DFT results

| crystal | space group | observed | theory | result |
|---|---|---|---|---|
| In₂PS | P4/mmm | - | r²SCAN | density 5.74 g/cm³; energy above competing phases 125 meV/atom; cohesive energy 3.20 eV/atom; states at Fermi level 0.22 per eV per atom |
| K4Ga4Sn12Ge7 | P-43n | - | r²SCAN | density 5.05 g/cm³; energy above competing phases -11 meV/atom; cohesive energy 3.18 eV/atom |
| MgAl₂Zr₇N₁₁ | Cm | - | r²SCAN | density 5.59 g/cm³; energy above competing phases 71 meV/atom; cohesive energy 6.55 eV/atom; states at Fermi level 0.19 per eV per atom |
| Mg₂HfZr₃N₆ | P3m1 | - | r²SCAN | density 6.90 g/cm³; energy above competing phases 180 meV/atom; cohesive energy 6.22 eV/atom; states at Fermi level 0.29 per eV per atom |
| NaSiB₆ | Cmcm | - | r²SCAN+rVV10 | density 2.56 g/cm³; energy above competing phases 65 meV/atom; cohesive energy 5.51 eV/atom |
| Cs₂Au₃Br | P3̄m1 | - | rev-vdW-DF2 | density 7.26 g/cm³; energy above competing phases 31 meV/atom; states at Fermi level 0.22 per eV per atom |
| Li₃BC₂ | Cm | - | vdW-DF-cx | density 1.60 g/cm³; energy above competing phases 52 meV/atom; states at Fermi level 0.23 per eV per atom |
| Pt₂Ag₄Ga | I4/mmm | - | r²SCAN | density 13.05 g/cm³; energy above competing phases -1 meV/atom; cohesive energy 3.91 eV/atom; states at Fermi level 0.23 per eV per atom |
| Au₃SbS₃ | R3c | - | r²SCAN+rVV10 | density 8.73 g/cm³; energy above competing phases 0 meV/atom; cohesive energy 3.50 eV/atom |
| CaLa₃Te₄ | Pm3̄m | - | r²SCAN | density 5.93 g/cm³; energy above competing phases 23 meV/atom; cohesive energy 4.70 eV/atom; states at Fermi level 0.53 per eV per atom |
| NaPb2LaSnSe5 | Cm | - | r²SCAN | density 6.29 g/cm³; cohesive energy 3.81 eV/atom |
| PaCoPb | F-43m | - | r²SCAN | density 12.51 g/cm³; energy above competing phases 30 meV/atom; cohesive energy 4.81 eV/atom |
| Sr8Zr2Ta19Fe14Co2Ir5Ge5Sb16S8 | Imm2 | - | r²SCAN | density 9.45 g/cm³; energy above competing phases 48 meV/atom; cohesive energy 5.45 eV/atom |
| Si2TeS | P21 | - | r²SCAN+rVV10 | density 3.48 g/cm³; energy above competing phases 82 meV/atom; cohesive energy 4.04 eV/atom |
| LiScAl2 | P4/mmm | - | r²SCAN+rVV10 | density 2.49 g/cm³; energy above competing phases 98 meV/atom; cohesive energy 3.63 eV/atom; states at Fermi level 0.55 per eV per atom |
| GaO (gallium monoxide) | Imm2 | - | r²SCAN | density 4.65 g/cm³; cohesive energy 4.57 eV/atom |
| KNiO2 | P-3m1 | - | r²SCAN+U | density 3.35 g/cm³ |
| VOF₂ (vanadium oxydifluoride) | Cmcm | VOF2 (phase not stated): density 3.396 g/cm³ (293 K, pycnometry) | r²SCAN+U+rVV10 | density 3.71 g/cm³; energy above competing phases 100 meV/atom |
| Nb₂V | P3̄m1 | - | r²SCAN+D4 | density 7.84 g/cm³; energy above competing phases 76 meV/atom; states at Fermi level 1.12 per eV per atom |
| K₅Sr₂O₂ | I4̄2m | - | r²SCAN | density 1.45 g/cm³; energy above competing phases 61 meV/atom; cohesive energy 2.76 eV/atom; states at Fermi level 0.41 per eV per atom |
| LiZr3N4 | Pm-3m | - | r²SCAN | density 6.10 g/cm³; energy above competing phases 43 meV/atom; cohesive energy 6.46 eV/atom; states at Fermi level 0.13 per eV per atom |
| K2NiF6 | R-3m | - | r²SCAN | density 3.34 g/cm³; energy above competing phases 9 meV/atom; cohesive energy 3.75 eV/atom |
| Cs₅SiAs₃ | P6̄2m | - | r²SCAN | density 3.57 g/cm³; energy above competing phases 92 meV/atom; cohesive energy 2.35 eV/atom; states at Fermi level 0.08 per eV per atom |
| MnFe2CoAl4 | P4/mmm | - | r²SCAN | density 5.45 g/cm³; energy above competing phases 26 meV/atom; cohesive energy 4.27 eV/atom; states at Fermi level 0.42 per eV per atom |